Within r²SCAN, La_Si in diamond cubic Si (remark: may be far off, from a poor partition) is found to have a Bader charge of the La atom (defect charge +1) of 1.40 e, a Bader charge of the La atom (defect charge 0) of 1.41 e and a Bader charge of the La atom (defect charge -1) of 1.43 e.
Within transition-state theory on r²SCAN+rVV10, bis(ethylcyclopentadienyl)ruthenium adsorbed on a full inhibitor layer of methanesulfonic acid (bound by MeSO3H → CH3SO3* + ½ H2; 5.4 per nm²) on bare copper(111) (1.48 nm² surface unit cell) (remark: not checked against measurements; the reference layer relaxed to a lower form; with estimated vibrations) is found to have a Arrhenius activation energy of molecular desorption (250 °C) of 0.55 eV, a log10 of the prefactor of molecular desorption in s⁻¹ (250 °C) of 18.2, a log10 of the rate constant of molecular desorption in s⁻¹ (150 °C) of 11.7 and a log10 of the rate constant of molecular desorption in s⁻¹ (250 °C) of 13.0.